SrGa$_2$H$_2$ (space group P-3m1), (11-20) face, 4.4 Å thick film | PBE | ionization energy: 3.5 eV